Computed values

formula, system, functional, remark, result
CCHCHCO* + O* → CCCHCO* + OH* on Mo(110), -, r2SCAN+rVV10//rev-vdW-DF2, not checked against measurements, reaction energy (each species adsorbed separately) 1.18 eV
CH3C(N)NC(CH2)O(ads) → CH3C(N)NC(CH)O(ads) + H(ads) on the Cu(111) surface, -, r2SCAN+rVV10//rev-vdW-DF2, not checked against measurements, reaction energy (each species adsorbed separately) 0.70 eV
the reaction Ta((CH3)3CNH)N* → TaN* + (CH3)3CNH* on N-terminated ε-TaN(10-11), -, r2SCAN+rVV10//rev-vdW-DF2, this method puts whole depositions too far uphill, reaction energy (each species adsorbed separately) 0.00 eV
clean (110) surface of tungsten, "reaction Hf(MeCp)2Me(OMe) → Hf(MeCp)2(OMe)* + Me* (Hf(MeCp)2Me(OMe) = methoxo(methyl)bis(methylcyclopentadienyl)hafnium) at a full inhibitor layer of pyridine (bound by pyridine → C5H4N* + ½ H2; 4.7 per nm²), less one molecule per cell,, A = 1.48 nm² per cell", optB88-vdW//r2SCAN+rVV10, "not checked against measurements; a product has no bond to the surface, and might desorb", reaction energy (from the separated reactants to the adsorbed products) 0.09 eV